compound	symmetry	method	remark	mean Fermi velocity [10⁵ m/s]
Sr₂CuAl	No. 160	r²SCAN	doubtful	3.229